Formula, Case, Functional, Remark, Result
first intermediate in the aqueous cleavage of the Ge-Ge bond of GeH(OH)2-GeH3 (a cluster model of germanium) by OH⁻ with N(CH3)4⁺, "3 further explicit waters, etchant at 1 mol/L, its parts already together, associative path; at this point: adduct", B3LYP-D4/C-PCM, -, Ge-Ge bond distance (bond to the leaving group) 2.450 Å
first intermediate in the aqueous cleavage of the Ge-Ge bond of Ge(GeH3)2(OH)-GeH3 (a cluster model of germanium) by water (helped by NH3), "3 further explicit waters, etchant at 1 mol/L, associative path; at this point: adduct", B3LYP-D4/C-PCM, -, Ge-Ge bond distance (bond to the leaving group) 2.445 Å
second transition state in the aqueous cleavage of the Ge-Ge bond of GeH3-GeH3 (a cluster model of germanium) by OH⁻ with N(CH3)4⁺, "3 further explicit waters, etchant at 1 mol/L, its parts already together, direct path with no adduct; at this point: H transfer", B3LYP-D4/C-PCM, a structure keeps a stray imaginary mode, Ge-Ge bond distance (bond to the leaving group) 4.177 Å; magnitude of the imaginary vibrational frequency 1343 1/cm
fourth transition state in the aqueous cleavage of the Ge-Ge bond of Ge(OH)2F-GeH3 (a cluster model of germanium) by OH⁻, "3 further explicit waters, etchant at 1 mol/L, associative path; at this point: H transfer", B3LYP-D4/C-PCM, -, Ge-Ge bond distance (bond to the leaving group) 4.291 Å; magnitude of the imaginary vibrational frequency 1122 1/cm